H-covered AlN(000-1) surface, neutral Ga atom on Al's site, H-covered to 0.75 monolayer, 1.00 nm² periodic surface cell; r²SCAN+rVV10; avg. Ga-host bond length (Ga in atomic layer 2) 1.93 Å; average Ga–host bond length in the fourth layer 1.95 Å; mean distance from gallium in the sixth atomic layer to its bonded host neighbours 1.94 Å
clean (110) surface of InP, reaction H2O(g) → OH* + H* (dissociative adsorption; OH goes to the In atom and H to the P atom) at two top atoms that face each other across a trough (bare In and bare P), periodic cell with a 1.47 nm² cross section; HSE06-D3(BJ)//r²SCAN+rVV10 (remark: r2SCAN+rVV10 missed its lab check on barriers); E(TS) − E(adsorbed reactants) 0.98 eV; transition-state energy relative to the separated reactants 0.05 eV; reverse activation energy 0.20 eV
near-interface Ge dangling bond with three Ge back-bonds at GeO2/Ge(001), 0.9 Å into the Ge from interface 1, total charge +1, reaction: Ge-H → bare Ge + H in a nearby bond; DFT-r2SCAN (remark: one path at one site in one model; a carrier stays in the bands, so the reacting atoms have another charge; only H's modes are counted; not checked against measurements); zero-point energy of the transition state minus that of the reactant state, with hydrogen -0.060 eV; ΔZPE of the forward barrier for D -0.042 eV; ZPE(transition state) − ZPE(final state) for hydrogen -0.042 eV; zero-point correction to the reverse barrier with deuterium -0.029 eV; change in reaction energy due to zero-point energy, for hydrogen -0.018 eV; zero-point energy contribution to ΔE of reaction, with deuterium -0.013 eV
α-cristobalite SiO2(101) with 4.9 single silanols per nm², reaction O-AlCl2* + N2H4 → O-AlCl(NHNH2)* + HCl (co-reactant's ligand exchange; following O-H* + AlCl3 → O-AlCl2* + HCl; the grafted Al is bonded to one O and one OH of the surface), 1.63 nm² cell; RPBE//r²SCAN+rVV10 (remark: not checked against measurements; includes a rearrangement of the surface); reactant Ead (negative for exothermic adsorption) -0.87 eV
bulk Y2O3 in Ia-3, etch reaction 1/2 Y2O3(s) + 3 HCl(g) + CH3CN(g) → YCl3(CH3CN)(g) + 1.5 H2O(g); rev-vdW-DF2//r²SCAN+rVV10 (remark: only r2SCAN+rVV10 has a lab check's verdict); overall reaction energy per removed atom -0.15 eV
amorphous HfO2 between TaN(001) electrodes with 4.8 more O per nm², N atom (bonded to 5 Ta at 2.11 to 2.34 Å and 1 Hf at 2.51 Å; 3.0 Å from the defect's centre; 0.4 Å outside the electrode's outer plane) at H on O's site (1.9 Å into the amorphous HfO2 from the electrode's outer plane) in a stack; DFT-r2SCAN (remark: one small model of the interface; the stack has a lower, rebuilt form; includes a wider rearrangement of the stack; atoms move off their sites); N Bader charge (ground state) -1.77 e
Al(N(CH3)2)Cl(ads) on RuAl(110) (Al/Ru-terminated); rev-vdW-DF2; nearest-neighbour Al_ads–Ru_surf distance 2.41 Å; shortest aluminum-aluminum bond from adsorbate to surface 2.96 Å; nearest-neighbour N_ads–Ru_surf distance 2.23 Å; Al-N bond length of the adsorbed species 1.91 Å; C-N bond length of the adsorbed species 1.48 Å; Al-Cl bond length of the adsorbed species 2.14 Å
Ni(iPr-dad)2 adsorbed on Al-terminated Ni2Al3(10-11), iPr-dad: 1,4-diisopropyl-1,4-diazabutadiene; detailed balance with unit sticking on optB88-vdW//rev-vdW-DF2 (remark: the same calculation in rev-vdW-DF2 missed its lab check on binding energies); desorption rate constant at 200 °C, log10(k/s⁻¹) -9.7; desorption rate constant at 300 °C, log10(k/s⁻¹) -4.6; desorption rate constant at 400 °C, log10(k/s⁻¹) -1.1
amorphous In-Zn oxide (In:Zn = 1:2), O atom (neighbours Zn at 1.97 Å (which has 4 O), Zn at 2.01 Å (4 O), In at 2.15 Å (6 O), Zn at 2.20 Å (4 O); 3.18 Å from the defect) at an O vacancy (charge 0; the missing O was bonded to 2 In and 2 Zn; nearest metals In at 1.7 Å, Zn at 2.1 Å, Zn at 2.4 Å, In at 2.6 Å and Zn at 3.2 Å); DFT-r2SCAN (remark: not checked against measurements; a learned potential made the glass; it may ionize in a larger cell; with the core hole its sign may differ); O 1s binding energy shift in the initial-state approximation, relative to the O mean in the pristine film 0.10 eV; initial-state O 1s core-level shift (CLS) from the same atom's binding energy in the pristine structure 0.22 eV
amorphous carbon hydrogenated to 36 at.% H (model composition C96H54), reaction C=C + HBr → C(Br)-CH of one molecule with one C=C bond, at one 1.37 Å bond picked for a low product, with the attacked C bonded to 1 H and 2 C, and the double bond's other C to 3 C at angles of 108° and 127° to the bond; r²SCAN+rVV10 (remark: the glass is a bond-switching model; other bonds change too; the molecule is no longer intact at the start); ΔZPE of the pre-reaction complex (vs. free molecule + bare glass) 0.14 eV
Ru2Al3 in I4/mmm, Ge migration by the vacancy mechanism, starting from Ge on Ru's site and a vacancy of Ru, whose lowest pair has Ge moved to Al's site; DFT-r2SCAN (remark: this method missed its lab check; an upper bound); activation energy of diffusion at a fixed vacancy concentration 2.67 eV
β-Si3N4(0001) surface with 6.0 NH2/nm² and 6.0 NH/nm², reaction N-H* + Mn(EtCp)2 → N-Mn(EtCp)* + EtCpH (first ligand exchange), 1.50 nm² slab cell; r²SCAN+rVV10 (remark: this method missed its lab check on barriers; a higher saddle may lie on the way; a spin crossing wasn't calculated); surface reaction barrier from the adsorbed reactant, E_act 1.47 eV; reverse barrier from the adsorbed products 0.33 eV
non-crystalline In–Ga–Zn oxide with [In]:[Ga]:[Zn] = 1:2:1, O atom (bonded to 2 Ga and 1 Zn at 1.82 to 1.97 Å), undefected host, quenched structure no. 6; DFT-r2SCAN (remark: such values missed their lab check; a learned potential made the glass); ¹⁷O quadrupolar coupling constant C_Q -4.12 MHz; asymmetry ηQ of the quadrupole coupling tensor 0.85
detachment of the CCHCHCHCH ring from Rh(cyclo[CCHCHCHCH])(C2H4)2* on Rh(100), with the ring and Rh(C2H4)2 both remaining adsorbed; rev-vdW-DF2 (remark: the saddle has no imaginary mode on a rigid slab); d(Rh–C) at the transition state for the bond being cleaved 3.13 Å; net adsorbate charge at the transition state from Bader analysis -0.33 e; zero-point energy contribution to the forward activation barrier -0.03 eV
pristine Cu(111), ordered monolayer of the alcohol C10H5F17O (R-OH → RO* + ½ H2, R = 1H,1H,2H,2H-perfluorodecyl), packing density 2.6 molecules/nm², 1 per supercell; rev-vdW-DF2 (remark: this kind of calculation missed its lab check); monolayer thickness (top atom of the uncoated surface to top atom of the molecules, excluding H) 11.3 Å
Ti_Si near the interface of SiO2 with the polar (0001) and (000-1) faces of 4H-SiC, 1.3 Å into the 4H-SiC from interface 2, the C face, (000-1), of 4H-SiC against SiO2, at a site bonded to 4 C, Fermi level at the VBM of 4H-SiC, against hcp Ti and Si; DFT-r2SCAN (remark: one site in one model; includes a wider rearrangement of the stack; not checked against measurements); formation energy of the defect with charge q = +2 2.41 eV
Pt2Al3 in P-3m1, unsupported (10-10) film with a thickness of 0.8 nm, made, conduction along [1-210] at 300 K, 7 layers of atoms, each face ending in aluminum; PBEsol + non-self-consistent spin-orbit coupling on rescaled r²SCAN geometries (remark: not checked against measurements); ballistic electrical conductance per unit transverse length 2.64 G₀/nm; ballistic conductance per unit cross-sectional area 0.256 ×10¹⁵ S/m²; Sharvin conductance per unit area relative to the bulk value 0.535; ratio of electrical conductivity to that of the bulk for a common constant relaxation time 0.412
Cl loss from adsorbed Al(CH3)2Cl to give Al(CH3)2* and Cl* on the Al/Ni termination of NiAl(110) after preadsorption of 3.2 PF3/nm², simulation cell of 0.94 nm² in the surface plane; optB88-vdW//rev-vdW-DF2 (remark: the same calculation in rev-vdW-DF2 missed its lab check on clean surfaces' barriers; no saddle was found on the path); maximum energy along the proposed reaction path, relative to the gas-phase reactant -0.76 eV; ΔE_max of the proposed path (covered − clean surface, gas-phase reference) 0.19 eV
4H-silicon carbide, rhodium atom occupying a silicon lattice site, 4H polytype, charge -1, spin 1, on the hexagonal site of Si, about Cs symmetry, nucleus: Rh with 4 C at 2.01 to 2.08 Å, part of the defect and with the most spin; DD-PBE0 on HSE06 geometries (remark: transition-metal guests' couplings missed their lab check; the ground state is unsure; the orbital term is left out, and may be large); A_iso(¹⁰³Rh) 17.4 MHz; anisotropic ¹⁰³Rh hyperfine constant b (A∥ = a + 2b) 9.29 MHz
clean GaN(10-10) slab, surface Ga atom (bonded to 3 N, and to O of the adsorbate; 0.1 Å below the adsorbate-free surface's top heavy atom) beside reacted AlMe2(OiPr) (split into C4H10AlO (on Ga and N) and CH3 (on Ga)), at a coverage of 1.01/nm²; r²SCAN on r²SCAN+rVV10 geometries (remark: other products may be lower); Ga Bader charge (ground state) 1.65 e; Bader charge on Ga in the core-hole state, including the charge of the hole 1.97 e
zirconium nitride in Fm-3m, under (111)[1-10] shear, all other stress components relaxed; RPBE; Cauchy shear stress τ under 1.4% shear deformation 2.17 GPa; Cauchy shear stress τ under 3.5% shear deformation 5.43 GPa; Cauchy shear stress τ under 7% shear deformation 10.9 GPa; Cauchy shear stress τ under 10.5% shear deformation 15.9 GPa; Cauchy shear stress τ under 14% shear deformation 20.1 GPa; Cauchy shear stress τ under 17.5% shear deformation 23.2 GPa
decomposition of adsorbed MoO2 to adsorbed MoO and adsorbed O on silicon-terminated Mo3Si(110) with 14.8 preadsorbed silicon atoms per square nanometer, simulation cell of 1.35 nm² in the surface plane; rev-vdW-DF2 (remark: this method missed its lab check on clean surfaces' barriers; the surface itself rearranges; an adsorbed state may be short-lived; the layer has a lower arrangement that the search missed; the saddle has no imaginary mode on a rigid slab; a lower path, on which other bonds change too, may exist; the barrier may be too low, as DFT didn't follow the whole path); activation energy of the reverse reaction from the separately adsorbed products 1.49 eV
polar Pca2_1 HfO2(001) slab between the (110) faces of two tungsten electrodes shorted together, 8 cation planes thick, bcc W strained to fit the film, abrupt single-domain model, polarization counted from cubic fluorite, with 1/2 O removed for each outermost cation at its top interface; LDA on r²SCAN+rVV10 geometries (remark: not checked against measurements; such voltages were far off in lab checks, mostly with the wrong sign); built-in voltage Vbi (top minus bottom electron barrier, D = 0) -0.35 V
(111) facet of MgO, hydroxylated to 13.1 bridging OH per nm², F atom (bonded to W; one of 6 alike) of intact adsorbed WF6, at a coverage of 1.09/nm²; r²SCAN on r²SCAN+rVV10 geometries (remark: at best metastable, as a reacted form is lower; a bond of the surface opens); F Bader charge (ground state) -0.60 e; spread of the F 1s initial-state shifts across like atoms (highest minus lowest) 0.16 eV
substitutional N on an O site near the amorphous Al2O3/amorphous InGa3Zn2O8 interface, d = 6.3 Å from interface 1 into a-InGa3Zn2O8, first shell 1 Ga / 2 In / 1 Zn; DFT-HSE06 (remark: one site in one model; the glass itself may hold the carrier; includes a wider rearrangement of the stack; not converged with the cell's size; an unsure charge correction; this method missed its lab check); ε(+5/+3) − E_VBM, a-InGa3Zn2O8 2.19 eV; Ec − E(+5/+3), amorphous InGa3Zn2O8 0.67 eV; ε(+5/+3) − E_VBM, a-Al2O3 1.97 eV; Ec − E(+5/+3), amorphous Al2O3 3.47 eV; ε(+3/-1) − E_VBM, a-InGa3Zn2O8 2.39 eV; Ec − E(+3/-1), amorphous InGa3Zn2O8 0.47 eV
Ge-substituted BP (F-43m, P-site dopant fraction 3.12%, dopant concentration 1.3×10²¹ cm⁻³), neutral dopants arranged periodically, fixed undoped r2SCAN cell, without spin-orbit interaction; LAK on r²SCAN geometries (remark: the same calculation in HSE06 missed its lab check); computed energy gap change due to doping, between the band edges of host character -0.131 eV
F/Si0.5Ge0.5(100)-(2×1) at a coverage of one F on each dimer atom, etch step (*Ge)(*Si)(*SiF)GeF + HF(g) → (*Si)(*SiF)GeF2 + *GeH (HF breaking the Ge-Ge back bond), Ge with F at 1.75 Å, Si at 2.40 and 2.47 Å and Ge at 2.43 Å in the initial state, 2.43 Å bond ruptured, 1.22 nm² per cell; transition-state theory on rev-vdW-DF2//r²SCAN+rVV10 (remark: r2SCAN+rVV10 missed its lab check on barriers; one random arrangement of the alloy); decadic logarithm of the barrier-crossing frequency per vacant site in s⁻¹ from the gas at 1 Torr and 25 °C -15.8; decadic logarithm of the barrier-crossing frequency per vacant site in s⁻¹ from the gas at 1 Torr and 250 °C -7.8; decadic logarithm of the barrier-crossing frequency per vacant site in s⁻¹ from the gas at 1 Torr and 600 °C -3.4; log₁₀[k(25 °C)/s⁻¹] for reaction from the adsorbed complex -13.5; log₁₀[k(250 °C)/s⁻¹] for reaction from the adsorbed complex -2.4; log₁₀[k(600 °C)/s⁻¹] for reaction from the adsorbed complex 3.6
HZO in Pc, magnesium-tantalum pair (Mg_{Hf}–Ta_{Hf}), polar orthorhombic phase, Hf and Zr in alternate (001) planes, charge 0, spin 1/2, about C1 symmetry, nucleus: Zr with 7 O at 2.02 to 2.28 Å, 2.28 Å from the atom with the most spin; DD-PBE0 on HSE06 geometries; ⁹¹Zr quadrupole coupling constant CQ -35.3 MHz; spin density integrated over the atom's Voronoi cell -0.010 electrons
coherent, periodic (111) multilayer of perovskite-phase BaTiO3 and CaTiO3, 1 and 1 cation planes in turn, stress-free, space group R3; r²SCAN+rVV10 (remark: not checked against measurements); effective coordination number (ECoN) of Ca 7.7; maximum displacement of calcium atoms from their ideal sites 0.32 Å; average Ti bond length 1.947 Å; shortest Ti–ligand distance 1.876 Å; effective coordination number (ECoN) of Ti 5.4; maximum displacement of titanium atoms from their ideal sites 0.19 Å
P21/c ZrO2 co-doped with 6.25% La on the cation sublattice and 3.12% F on the anion sublattice, σ = 0, single SQS configuration, Zr30La2O62F2; HSE06 on r²SCAN+rVV10 geometries (remark: not checked against measurements); energy relative to the polar orthorhombic Pca2_1 phase -42.3 meV per formula unit
an extra Ir atom in amorphous SrTiO3, charge +1, mean over cells; PBEsol on r²SCAN geometries (remark: not checked against measurements; a learned potential made the glass); migration barrier over 10 Å from the lowest-energy site 3.13 eV
amorphous In-Ga-Zn oxide (In:Ga:Zn = 1:4:1), O atom (bonded to 1 In, 1 Ga and 1 Zn; 3.42 Å from the defect) at an O vacancy (charge +2; the missing O was bonded to 1 In, 1 Ga and 1 Zn; nearest metals Ga at 2.0 Å, Zn at 2.3 Å, In at 2.8 Å, Ga at 3.1 Å and Zn at 3.1 Å); LAK on r²SCAN geometries (remark: such values missed their lab check; a learned potential made the glass; includes a lasting rearrangement of the glass); ¹⁷O quadrupolar coupling constant C_Q 5.52 MHz